Simulation summary

the reaction Ni(Cp)* → Ni* + (Cp)* on Ni/Si-terminated NiSi(111) was studied in optB88-vdW//rev-vdW-DF2 (remark: this method puts whole depositions too far uphill), where its ΔE of reaction with adsorbates at infinite separation equals -0.23 eV.

Within r²SCAN+rVV10//rev-vdW-DF2, the reaction Ta(HBr)N* → TaN* + HBr* on N-terminated ε-TaN(10-11) (remark: this method puts whole depositions too far uphill) is found to have a ΔE of reaction with adsorbates at infinite separation of -0.19 eV.

The reaction H* + H* → H2(g) (recombinative desorption) at facing atoms of two dimer rows (Si-H and Ge-H) on Si(001)-(2×1)-H surface (A = 2.36 nm² per surface cell) was studied in r²SCAN+rVV10 (remark: not checked against measurements), where its reaction energy with products at infinite separation equals 2.06 eV.

Within r²SCAN+rVV10//rev-vdW-DF2, the reaction CH2N* → HCN* + H* on Si-terminated Mo3Si(110) (remark: not checked against measurements) is found to have a ΔE of reaction with adsorbates at infinite separation of 0.60 eV.

The ligand transfer F* + AlCl(CH3)2 → Cl* + AlF(CH3)2, which hands Cl to a top Hf atom (originally bonded to 6 F) on a-HfF₄ (surface area of 1.39 nm² per cell) was studied in RPBE//r²SCAN+rVV10 (remark: not checked against measurements; one site of one small amorphous model), where its overall reaction energy, separated reactants to separated products equals 0.12 eV, its reaction energy to the adsorbed products, referenced to the separated reactants, excluding desorption equals -0.24 eV and its E_des(product) equals 0.36 eV.

The reaction N-H* + HfCl4 → N-HfCl3* + HCl at a full inhibitor layer of butyltrihydroxysilane (bound by Si(nBu)(OH)3 + NH2* → SiC4H11O3* + NH3; 3.4 per nm²) on non-crystalline Si₃N₄ with 4.3 surface NH₂ and 4.3 surface NH per square nanometer (A = 1.16 nm² per cell) was studied in optB88-vdW//r²SCAN+rVV10 (remark: not checked against measurements; its edge-sharing tetrahedra may be unusually reactive; one patch of a glass that a learned potential made; the separated products may be too high; the slab has a lower form), where its overall reaction energy, separated reactants to separated products equals 1.06 eV.

the dissociation of adsorbed N₂H₄ into 2 adsorbed NH₂ on Ru(0001) at a Cp precoverage of 1.9 nm⁻² (in-plane cell area 1.59 nm²) was studied in optB88-vdW//rev-vdW-DF2 (remark: not checked against measurements), where its ΔE of reaction with adsorbates at infinite separation equals -1.90 eV.

the reaction TiI* → Ti* + I* on N/Ti-terminated TiN(100) was studied in rev-vdW-DF2 (remark: this method puts whole depositions too far uphill), where its ΔE of reaction with adsorbates at infinite separation equals 0.89 eV.